DFT results

crystal & space group & method & remark & highest phonon wavenumber at q = 0 (without LO–TO splitting) [cm^-1] \\
\hline
ZrPdCu & #107 & PBEsol & without LO-TO splitting & 216 \\
InNbCu4 & F-43m & PET-OMat-S (machine-learned potential) & without LO-TO splitting & 314 \\